Calculated properties

r2SCAN+rVV10 with HSE06 band edges predicts that C<sub>Mg</sub> in ordered Mg<sub>0.5</sub>Zn<sub>0.5</sub>Se in No. 115 (an ordered alloy, in the growth that favours it most, with chemical potentials relative to the elements of 0 eV for C and -2.88 eV for Mg) (remark: not checked against measurements) has a formation energy with Fermi level at valence band top (charge +2) of 2.49 eV, a formation energy with Fermi level at valence band top (charge +1) of 3.53 eV, a formation energy with Fermi level at valence band top (charge 0) of 4.92 eV, a formation energy with Fermi level at valence band top (charge -1) of 6.74 eV, a formation energy with Fermi level at valence band top (charge -2) of 9.28 eV and a formation energy with Fermi level in mid gap of 4.92 eV.
r2SCAN+rVV10 gives the 6-cation-layer free-standing (10-10) slab of hexagonal wurtzite ZnO (P63mc) (2×1 cell, bare, doped with 1 Be for Zn per 34 Å² cell, dopants in the middle layers) (remark: not checked against measurements) a mean effective coordination number of Be of 4.0, a mean bond length of Be of 1.694 Å, a mean Bader charge of Be of 1.75 e and a mean change in the bond vectors far from the dopants of 0.03 Å.
LAK on r2SCAN geometries gives a Ga atom (bonded to 4 O; 3.10 Å from the defect) at an O vacancy holding two H (charge +2; as one H on metal and a hydroxyl; the missing O was bonded to 2 Ga and 1 Zn; nearest metals Zn at 1.7 Å, Ga at 1.8 Å, Ga at 3.1 Å, Ga at 3.3 Å and Ga at 3.3 Å) in amorphous gallium zinc oxide with an atomic Ga:Zn ratio of 2:1 (remark: such values missed their lab check; a learned potential made the glass; includes a lasting rearrangement of the glass) a quadrupole coupling C_Q of ⁷¹Ga of 18.9 MHz.
CCSD(T)//ωB97X-D3(BJ) predicts that gaseous Si(iBu)F3 (name: trifluoro(isobutyl)silane) (remark: the ion is at best metastable; a dipole-bound anion wouldn't show in this basis) has an adiabatic electron affinity of -0.94 eV.
r²SCAN predicts that cleavage along the (0001) plane of VSi<sub>2</sub> (vanadium disilicide) in No. 180 (C40 structure) (remark: this method missed its lab check; r2SCAN probably overstates the clean faces' magnetism; leaves out plastic flow and lattice trapping) has a Griffith mode-I fracture toughness of 1.30 MPa m^0.5.
PBEsol on HSE06 geometries gives Rh<sub>i</sub> in GaN (gallium mononitride) (charge 0, spin 1/2, about C1 symmetry, nucleus: Ga with 4 N at 1.91 to 2.04 Å and 1 Rh at 2.50 Å, 2.5 Å from the atom with the most spin) a quadrupole coupling eQVzz/h of ⁶⁹Ga of -20.0 MHz and a net spin on the atom (in its Voronoi cell) of 0.007 electrons.
r2SCAN with semicore states predicts that an O atom (bonded to 1 In and 2 Ga at 1.83 to 2.11 Å) in amorphous 3:2:1 indium-gallium-zinc oxide (defect-free, quenched sample 6) (remark: such values missed their lab check; a learned potential made the glass) has a quadrupole coupling C_Q of ¹⁷O of 4.90 MHz.
r2SCAN on r2SCAN+rVV10 geometries predicts that an N atom (bonded to 2 C and Si, and to Ti of the surface) of intact adsorbed SiMe3(NMe2) on clean anatase-TiO<sub>2</sub>(101) slab (coverage 0.86 per nm²) has a Bader charge of N (ground state) of -1.47 e, a Bader charge of N (with the core hole, counting its charge) of -1.30 e and an adsorbate's gain of Bader electrons with the core hole (which overstates the charge transfer) of 0.17.
r2SCAN molecular dynamics predicts that the recoil ejection of N from the surface of initially bare cubic TaN(100), then modified (added O: 5.2 per nm²) (kick along the outward normal to the N atom, which has 3 N-Ta bonds to the surface and lies 0.81 Å below the highest atom, 0.77 nm² cell at 0 K, one trajectory after a recoil of 10.39 eV) has a rise of the N (at 57.82 fs) of 3.54 Å and a rise of the N (at 73.14 fs) of 4.04 Å.
r²SCAN gives an O atom (bonded to 3 In; 3.17 Å from the defect) at an O vacancy (charge 0; the missing O was bonded to 3 In; nearest metals In at 1.6 Å, In at 1.7 Å, In at 2.0 Å and In at 3.8 Å) in amorphous indium zinc oxide with an atomic In:Zn ratio of 5:1 (remark: such values missed their lab check; a learned potential made the glass) a quadrupole coupling C_Q of ¹⁷O of 3.60 MHz and a field-gradient asymmetry η of 0.09.
DFT-LDA gives the rock-salt phase of Al<sub>0.67</sub>Sc<sub>0.33</sub>N containing 4.17 at.% Si (cation basis) and 4.17 at.% C (anion basis) (stress-free, one quasi-random Al30Sc16Si2C2N46 cell) (remark: the same calculation in r2SCAN+rVV10 missed its lab check) an energy relative to the wurtzite phase of 52.4 meV per formula unit.
GGA-PBEsol predicts that a single H adatom on bare monoclinic ZrO2(-111) (remark: not checked against measurements) has an adsorption energy from the free atom (negative if bound) of -1.559 eV.